Computed values

Within PBEsol ΔSCF on r²SCAN geometries, a Si atom (bonded to 3 O at 1.66 to 1.78 Å and 1 W at 2.56 Å; 2.2 Å into the amorphous SiO2 from the electrode's outer plane) in a stack of amorphous SiO2 between W(110) electrodes with 1.8 more O per nm² (remark: atoms' shifts narrowly missed their lab check; one small model of the interface; the stack has a lower, rebuilt form; the oxide's binding energies are probably too high) is found to have a Si 2p BE (vs. E_F, calibrated to one measured line) of 101.27 eV.
Within r²SCAN+rVV10, the reaction Al-O + H2O → Al-OH + H-O of one molecule with one Al-O bond in vitreous Al2SiO5 (at one 1.8 Å bond picked as typical, with the attacked Al bonded to 4 O, and the leaving O to 3 Al at angles of 123° and 127° to the bond, at the transition state) (remark: a learned potential made the glass; other bonds change too; the attacked bond doesn't fully break) is found to have a partial-Hessian imaginary frequency (remaining host atoms fixed) of 337 cm^-1, a d(Al–O) between the attacked and leaving atoms of 1.98 Å, a separation between the Al under attack and the incoming molecule's O of 2.14 Å, an internuclear distance r from the transferred H to the O of the attacking molecule of 1.33 Å and an interatomic distance between the departing O and the migrating H of 1.08 Å.
aqueous [VCl(H2O)5]⁺ (octahedral, quartet) was studied in B3LYP-D4/C-PCM with 12 explicit outer waters, where its av. V–Cl bond distance equals 2.565 Å, its mean bond length ⟨V–O_w⟩ equals 2.169 Å, its number of H-bonds donated to outer-shell waters equals 10 and its number of H-bonds accepted from outer-shell waters equals 6.
Within r²SCAN+rVV10//rev-vdW-DF2, decomposition of adsorbed CHCHCHCHCH to adsorbed CHCHCH and adsorbed C2H2 on Al/Rh-terminated RhAl(110) (remark: the same calculation in rev-vdW-DF2 missed its lab check) is found to have an activation energy from the adsorbed reactant of 0.95 eV.
Within rev-vdW-DF2, Zr(CH2)(CH3)Cp2 adsorbed on Si-terminated ZrSi2(021) (axes c < a < b) is found to have a shortest C–Si bond length between adsorbate and surface of 1.90 Å, a shortest C–Zr bond length between adsorbate and surface of 2.53 Å, a max. Zr-C bond length (adsorbate) of 2.56 Å and a length of the longest C-C bond within the adsorbed species of 1.43 Å.
Within r²SCAN on PBEsol geometries, randomly distributed Si_Rh substitutional defects in RhSi (rhodium silicide) (P213) (6.2 per 100 lattice sites, or 12% of the Rh sites) (remark: the lattice partly rebuilt itself on relaxing; a cell changed shape, which a film might not allow; not fully relaxed) is found to have an approximate relative contribution of silicon to the PDOS at E_F of 20 % and an approximate relative contribution of rhodium to the PDOS at E_F of 80 %.
Rh2YB2C (I4/mmm) (r2SCAN structure) was studied in HSE06 + Boltzmann transport with a constant mean free path (remark: the same calculation in r2SCAN missed its lab check), where its apparent carrier concentration from the magnitude of the mean Hall coefficient at 295 K equals 2.77 ×10²² cm⁻³ and its 295 K Hall mobility per nm of MFP equals 1.51 cm²/Vs.
Within HSE06 ΔSCF on r²SCAN geometries, an O atom (neighbours Ga at 1.80 Å (which has 4 O), Zn at 1.91 Å (4 O), In at 2.21 Å (5 O); 3.5 Å from the defect) at an O vacancy holding one H (charge -1; as H on metal; the missing O was bonded to 2 In and 1 Ga; nearest metals Ga at 1.5 Å, In at 1.8 Å, In at 2.3 Å, Zn at 3.1 Å and Zn at 3.2 Å) in amorphous InGaZnO4 quenched at 3 K/ps (remark: not checked against measurements; a learned potential made the glass; it may ionize in a larger cell; metals trap two of the electrons, and in HSE06 such forms are almost never as stable as charge +1; without the cell's charged background, about 0.2 eV higher per unit of positive charge) is found to have an O 1s core-level binding energy shift relative to the O average in the defect-free film of -0.35 eV.
the loss of I⁻ from AlI3 on gas-phase electron attachment to leave neutral AlI2 was studied in CCSD(T)//ωB97X-D3(BJ) (remark: not checked against measurements), where its 0 K thermochemical threshold energy equals 0.37 eV.
Within r2SCAN meta-GGA, O-adsorbed fcc Rh(100), 1 O atom per simulation cell (116 Å² surface cell) (remark: not checked against measurements) is found to have a fraction of reflected electrons with conserved in-plane wavevector of 0.75 and a fraction of electrons undergoing interband reflection of 0.33.
Slip by 1/2[1-10] on (111) in CdTe (F-43m) (in the shuffle set) was studied in r2SCAN meta-GGA, where its length of the slip vector, b equals 4.637 Å.
In2Rh3S2 (R-3m) (r2SCAN structure) was studied in r²SCAN + Boltzmann transport with a constant relaxation time (remark: this method missed its lab check on Hall coefficients for a constant mean free path), where its ordinary Hall coefficient R_0 at 295 K in a weak field parallel to a (negative for electron-like carriers) equals 6.34 ×10⁻¹⁰ m³/C, its 295 K low-field ordinary Hall coefficient (B along c, electrons negative, holes positive) equals 9.33 ×10⁻¹⁰ m³/C and its orientationally averaged weak-field ordinary Hall coefficient at 295 K equals 7.34 ×10⁻¹⁰ m³/C.
An In atom (bonded to 3 C, and to N of the surface) of intact adsorbed InMe3 on clean TiN(100) (coverage 0.86 per nm²) was studied in r²SCAN ΔSCF on r²SCAN+rVV10 geometries (remark: not checked against measurements; the hole is probably overscreened in this small cell), where its core-level In 3d5/2 binding-energy shift (relative to In bonded to 3 C in gaseous InMe3, after adding the adsorbate-free surface's work function) equals -2.76 eV and its final-state (screening) part of the In 3d5/2 shift (relative to In bonded to 3 C in gaseous InMe3, after adding the adsorbate-free surface's work function) equals -2.19 eV.
Within rev-vdW-DF2//r²SCAN+rVV10, the reaction O-H* + SiMe2(nBu)(NMe2) → O-SiMe2(nBu)* + HNMe2 (SiMe2(nBu)(NMe2) = butyl(dimethylamino)dimethylsilane) on methylated amorphous SiO2 as a model for SiOCH, with 2.8 Si–CH3 nm⁻² and 1.4 OH nm⁻² (1.45 nm² cell) (remark: r2SCAN+rVV10 missed its lab check on barriers; one patch of a glass that a learned potential made; the slab may have a lower form) is found to have an activation barrier relative to the adsorbed state of 0.57 eV and an energy of the transition state with respect to the separated reactants of -0.45 eV.
Within HSE06 hybrid DFT, a nickel dopant on a gallium site in β-gallium(III) oxide (C2/m) (charge -1, spin 1, on the Ga site with 6 O at a mean 2.00 Å, about Cs symmetry, nucleus: O with 3 Ga at 1.84 to 2.03 Å and 1 Ni at 2.06 Å, 2.06 Å from the atom with the most spin) is found to have an isotropic ¹⁷O hyperfine constant A_iso of -19.5 MHz, a ¹⁷O anisotropic HFCC A_aniso (A∥ = A_iso + 2A_aniso) of -4.45 MHz, an oxygen-17 quadrupole coupling constant (QCC) of -3.09 MHz, a nuclear quadrupole coupling asymmetry η of 0.81, a net unpaired spin inside the atomic Voronoi polyhedron of 0.040 electrons and a s-orbital spin population in the atom's PAW sphere of 0.004 electrons.
Within r²SCAN + harmonic transition-state theory, a Si dangling bond (backed by two Si and one Ge, a centre of the Pb family) near the interface of SiO2 on Si0.75Ge0.25(001) pseudomorphic to Si (0.9 Å into the Si0.75Ge0.25 from interface 1, total charge +1, reaction: Si-H + H in a bond of the channel → bare Si + H2) (remark: one path at one site in one model; a lower spin state wasn't relaxed; only H's modes are counted; no tunnelling; the same calculation in HSE06 missed its lab check) is found to have a reverse H/D kinetic isotope effect at 125 °C of 2.6 and a reverse H/D kinetic isotope effect at 400 °C of 2.2.
The etch step (*Si)2(*SiF)GeF → the surface without it + GeF2(g) (GeF2 leaving, with its neighbour's F; Ge in place of the reacting Si atom) on Si(100) 2×1 with both atoms of every dimer bearing one F (1.18 nm² cell) was studied in r²SCAN+rVV10 (remark: this method missed its lab check on barriers; a higher saddle may lie on the way; for the first to leave a perfect terrace; the saddle covers only part of the step; the saddle may be that of another motion), where its kinetic barrier equals 4.40 eV, its barrier for the reverse step, starting from an intermediate equals 0.36 eV and its maximum energy climb along the path through desorption, from any state to a later one equals 4.91 eV.
HfCl4 adsorbed on a full inhibitor layer of acetylacetone (enol) (bound by Hacac + OH* → C5H7O2* + H2O; 3.0 per nm²) on m-ZrO2(-111) hydroxylated with 4.5 bridging OH nm⁻² (1.33 nm² cell) was studied in optB88-vdW//r²SCAN+rVV10 (remark: not checked against measurements; the adsorbed precursor has a lower state, perhaps behind a barrier), where its adsorption energy of the intact molecule, negative when bound equals -0.50 eV.
An O atom (bonded to 1 In and 2 Ga at 1.81 to 2.21 Å) in a-InGaZnO (In:Ga:Zn = 3:1:2) (defect-free, quenched sample 4) was studied in r2SCAN meta-GGA (remark: such values missed their lab check; a learned potential made the glass), where its NQCC C_Q for ¹⁷O equals 5.04 MHz and its asymmetry parameter of the nuclear quadrupole interaction equals 0.54.
A carbon dopant on a tellurium site in alpha-arsenic tritelluride (on the 4i site with 3 As neighbours at a mean 2.80 Å) was studied in r²SCAN+rVV10 (remark: this charge state isn't settled), where its d_NN(C–As) at q = +2 equals 1.86 Å, its distance of the C atom from the lattice site, charge +2 equals 2.27 Å, its d_NN(C–As) at q = 0 equals 1.85 Å, its distance of the C atom from the lattice site, charge 0 equals 2.08 Å, its d_NN(C–As) at q = -2 equals 1.91 Å and its distance of the C atom from the lattice site, charge -2 equals 0.86 Å.
Within r2SCAN meta-GGA, a free-standing 1.86 nm thick (111) film of Cu (Fm-3m) (9 atomic layers, with 9 N atoms/nm² adsorbed in an ordered layer on the top face) (remark: not checked against measurements; the adsorbed layer is unstable against desorbing as molecules) is found to have a surface binding energy per adsorbed N atom with respect to ½ N2 (negative if favourable, not ZPE-corrected) of 1.93 eV.
the gas-phase dissociative electron attachment e⁻ + GeH3(OMe) → GeH3 + OCH3⁻ was studied in B2GP-PLYP-D3(BJ)//ωB97X-D3(BJ) (remark: not checked against measurements), where its 0 K thermochemical threshold energy equals 2.25 eV.
The reaction O-H* + MoCl5 → O-MoCl4* + HCl at a full inhibitor layer of acetic acid (bound by AcOH + OH* → C2H3O2* + H2O; 5.4 per nm²) on amorphous Al2O3 with 7.2 OH per nm² (1.11 nm² cell) was studied in rev-vdW-DF2//r²SCAN+rVV10 (remark: not checked against measurements; a higher saddle may lie on the way; a surface atom is drawn up, over an unknown barrier; an unconfirmed saddle; one patch of a glass that a learned potential made; other bonds change too; the reference layer relaxed to a lower form; the slab has a lower form), where its energy of the transition state with respect to the separated reactants equals 1.77 eV, its activation barrier relative to the adsorbed state equals 2.71 eV and its shift of the transition-state energy by the inhibitor, inhibited less uninhibited surface, each at its best site equals 2.79 eV.
Within RPBE//r²SCAN+rVV10, the etch step HF(g) → F (on 1 Ga) + H (on 1 As) (HF splitting its H-F bond, starting over Ga and As) on clean GaAs(110) surface (1.35 nm² cell) (remark: not checked against measurements) is found to have an E_a (from the adsorbed state) of 0.36 eV, an energy of the transition state with respect to the infinitely separated reactants of 0.14 eV and an E_a,rev of 0.45 eV.